Calculated properties

compound & case & method & remark & energy barrier measured from the isolated adsorbed reactants [eV] \\
\hline
the reaction MoH* + H* → Mo* + H2* on Mo(111) & - & r²SCAN+rVV10//rev-vdW-DF2 & the same calculation in rev-vdW-DF2 missed its lab check; a lower minimum lies just before the saddle; only an estimate, as no saddle converged; the top lies below the separated reactants or products & 1.08 \\
HCOOH* + O* → HCOO* + OH* on Ru(10-11) & - & r²SCAN+rVV10//rev-vdW-DF2 & the same calculation in rev-vdW-DF2 missed its lab check & 0.20 \\
reaction Ir(acac)(CO)2* + O* → Ir(CH3C(O)CC(CH3)O)(CO)2* + OH* on Ir(111) & acac: acetylacetonate & rev-vdW-DF2 & this method missed its lab check & 1.55 \\
RhCl(CO)2_ads + AlH2_ads → Rh(CO)2_ads + AlH2Cl_ads over Rh(111) & - & optB88-vdW//rev-vdW-DF2 & the same calculation in rev-vdW-DF2 missed its lab check; a bond is so stretched that an adsorbate may be little more than its pieces; the barrier may be far too high, as the path may not begin at the reactant's lowest pose; only an estimate, as no saddle converged; further bonds break past the saddle & 0.53 \\